Si(111) with one H on each top Si atom, etch step (*Si)SiCl3 → *SiCl + SiCl2(g) (SiCl2 leaving), A = 1.15 nm² per surface cell / r2SCAN+rVV10 / ZPE correction to Ea: -0.04 eV / zero-point contribution to ΔE_rxn to the separated products: -0.06 eV
2×1-reconstructed Si₀.₅Ge₀.₅(100) surface, one Cl per dimer atom, etch step (*Ge)2GeCl2 + HCl(g) → (*Ge)GeCl3 + *GeH (HCl breaking the Ge-Ge back bond; once the site has reacted with 1 Cl2), at a site where one Ge atom starts bonded to Cl at 2.14, Cl at 2.25, Ge at 2.43, Ge at 2.53 Å, 1.22 nm² cell / r2SCAN+rVV10 (remark: includes the strain of a crowded layer; one random arrangement of the alloy) / ZPE(TS) − ZPE(adsorbed state): -0.02 eV / zero-point vibrational energy correction to the TS energy, with separated reactants as the zero of energy: 0.01 eV / ZPE correction to the adsorption energy before reaction: 0.03 eV / ΔZPE of reaction (separated reactants → product): 0.07 eV
α-quartz SiO₂(0001) surface with 9.7 F atoms/nm², etch step (*O)SiF3 + HF(g) + H2O(g) → *OH + H2O(g) + SiF4(g) (HF breaking the last Si-O back bond, with H2O as the proton's relay; once the site has reacted with 1 HF), 1.44 nm² slab model / r2SCAN+rVV10 (remark: the saddle covers only a later part of the step) / ΔE_ZPE, adsorbed reactant to TS: 0.05 eV / change in zero-point energy from the separated reactants to the transition state: 0.21 eV